EuTlSSe [R3m, no. 160] by MACE-MPA-0 (machine-learned potential) -> formation energy -1.2 eV per atom